Computed values

Within DFT (r2SCAN), [1-100]-tilt (11-25) symmetric grain boundary in hexagonal close-packed zirconium (remark: not checked against measurements) is found to have a work of cleaving the perfect crystal on the boundary's planes of 3.89 J/m².